| Formula | Symmetry | System | Theory | Remark | Result |
|---|---|---|---|---|---|
| low-density amorphous SiO2 network | - | one Cl2 molecule, most stable site in a single supercell, center 3.13 Å from the nearest unperturbed host atom, shortest guest–host distance d(Cl–O) = 3.14 Å | r²SCAN on r²SCAN+rVV10 geometries | not checked against measurements; the glass is a bond-switching model | insertion energy (from the gas phase, negative when bound) -0.20 eV |
| adsorbate-free amorphous Al2O3 | - | ligand transfer O* + NbF5 → O-NbF4* + F*, which hands F to a top Al atom (originally bonded to 3 O), lateral cell area of 1.11 nm² | rev-vdW-DF2//r²SCAN+rVV10 | not checked against measurements; one patch of a glass that a learned potential made | E(product) − E(separated reactants) -2.29 eV; reaction energy relative to the separated reactants, at the most favorable site found -2.86 eV |
| tetragonal (P42/nmc) ZrO2 with uncompensated vacancies on 3.12% of the O sites | - | clamped to the polar phase's (111) plane at +2% biaxial strain, in its own lowest orientation, Zr32O62 cell | r²SCAN+rVV10 | - | volume per cation 34.13 Å^3; σ_∥ (mean in-plane stress, tensile positive) 4.2 GPa |
| the aqueous equilibrium [Ni(OH)2(H2O)4]⁺ ⇌ [Ni(OH)3(H2O)3] + H⁺ | - | - | PBE0-D3(BJ)/SMD//B3LYP-D4 with no outer waters and a literature proton hydration energy | the same calculation in ωB97M-V/SMD missed its lab check; the method's mean absolute error on like measurements is 4.1 log units | ionisation constant pKa at 25 °C 6.2 |
| reaction TiCp2* + H* → Ti(Cp)* + CpH* on N/Ti-terminated TiN(100) | - | - | harmonic transition-state theory on rev-vdW-DF2 | this method missed its lab check on barriers; the saddle is only one stage's, and another may be higher; DFT didn't follow the whole path | lg(k_f/s⁻¹) at 200 °C, site-normalised, unit coverages 3.2; lg(k_f/s⁻¹) at 300 °C, site-normalised, unit coverages 4.9; lg(k_f/s⁻¹) at 400 °C, site-normalised, unit coverages 6.1; base-10 logarithm of the per-site reverse rate constant in s⁻¹ at 300 °C and unit coverages 9.7 |
| Ni at the Σ3 (112)[1-10] symmetric tilt grain boundary of bcc Mo | - | solute at the most compressed Mo site of the GB, 1 atom per 0.73 nm² | r2SCAN | this method missed its lab check | segregation energy ΔE_seg from a bulk Mo substitutional site (negative if bound) 0.00 eV |
| amorphous Si3N4, surface groups: 4.3 NH2/nm² + 4.3 NH/nm² | - | full inhibitor layer of benzenethiol (bound by PhSH + NH2* → C6H5S* + NH3), grafting density 3.4 molecules/nm², 1.16 nm² simulation cell | r²SCAN+rVV10 | one patch of a glass that a learned potential made; the slab has a lower form; this layer may not form | ⟨d(S–Si)⟩ for bonds to the surface 2.17 angstrom; mean Bader charge of the largest adsorbed fragment of a molecule -0.71 e; Δμ per cell vs. the uninhibited surface (positive for positive end outward) -0.42 e Å |
| gas-phase dissociative electron attachment e⁻ + TiMeF2 → TiMeF + F⁻ | - | - | B2GP-PLYP-D3(BJ)//ωB97X-D3(BJ) | not checked against measurements | 0 K thermochemical threshold energy 3.10 eV |
| amorphous MoO3 with an OH density of 4.1 nm⁻², as a model of native Mo oxide | - | reaction HfI4 → HfI3* + I*, lateral cell area: 1.46 nm² | r²SCAN+rVV10 | not checked against measurements; one patch of a glass that a learned potential made; the path is probably at a poor site | adsorbed-product state energy with respect to the isolated reactants -1.32 eV |
| 2H-WS2 | P63/mmc | interstitial Cl | DD-RSH-CAM | - | nearest-neighbour Cl–S distance, charge state +1 1.91 angstrom; nearest-neighbour Cl–S distance, charge state -1 2.62 angstrom |
| bare Pnma-NiSi(010) (shortest cell edge along b) | - | F atom (bonded to Si of the surface) of reacted HF (split into F (on Si) and H (on Si)), coverage 0.89 × 10¹⁴ cm⁻² | r²SCAN on r²SCAN+rVV10 geometries | the thin slab distorts; the surface is metastable, as it has a lower form; other products may be lower | ground-state Bader charge of F -0.87 e; Bader charge on F in the core-hole state, including the charge of the hole -0.08 e; increase in the adsorbate's Bader electron population with the core hole (an overestimate of the charge transfer) 0.22 |
| cubic Nb | Im-3m | pure shear stress on the (123) plane in the [-1-11] direction | r2SCAN | this method missed its lab check; the structure may change to another form before the highest stress | ideal shear strength (first maximum of the true stress) 6.19 GPa; theoretical strength as a fraction of the shear modulus (τ_th/μ) 0.256 |
| an O vacancy in amorphous In-Ga-Zn oxide (In:Ga:Zn = 3:1:1) | - | mean over sites, Fermi level at the conduction band minimum, against ½O2 | DD-PBE0 | a learned potential made the glass; not checked against measurements | energy required to form the defect in charge state +2 3.36 eV |
| amorphous mixed oxide of indium, gallium and zinc in the atomic proportions 2:3:1 | - | O atom (neighbours Zn at 1.98 Å (which has 4 O), In at 2.08 Å (4 O), Ga at 2.20 Å (4 O), In at 2.39 Å (6 O); 1.7 Å from the defect) at an O vacancy holding one H (charge 0; as H on metal; the missing O was bonded to 2 In and 2 Ga; nearest metals In at 1.7 Å, Zn at 1.8 Å, Ga at 2.2 Å, Ga at 3.2 Å and Ga at 3.6 Å) | HSE06 on r²SCAN geometries | a learned potential made the glass; it may ionize in a larger cell; this form is never the stable one in HSE06 | local s spin magnetization inside the PAW sphere 0.007 electrons; p-projected spin density integrated over the atomic PAW sphere 0.094 electrons |
| interstitial C at the coincidence interface of tetragonal WSi2(110) with Si-terminated 3C-SiC(111) | - | most stable interstitial site, one solute atom per 0.71 nm², matched at 4:9 surface cells, rotated by 0.2°, SiC strained by -1.7% and -2.5% | r2SCAN | not checked against measurements; an idealized interface, with no sites tried inside the SiC | segregation energy from the WSi2 lattice interior, interstitial reference site (negative = stable segregation) -4.72 eV |
| amorphous mixed oxide of indium, gallium and zinc in the atomic proportions 1:1:4 | - | Zn atom (bonded to 4 O; 2.87 Å from the defect) at interstitial H (charge -1; as a hydroxyl; nearest metals Zn at 2.2 Å, Zn at 2.3 Å, In at 2.5 Å, Zn at 2.7 Å and Zn at 2.9 Å) | HSE06 on r²SCAN geometries | such values missed their lab check; a learned potential made the glass; metals trap two of the electrons, and in HSE06 such forms are almost never as stable as charge +1; includes a lasting rearrangement of the glass | zinc-67 quadrupolar coupling C_Q 37.8 MHz |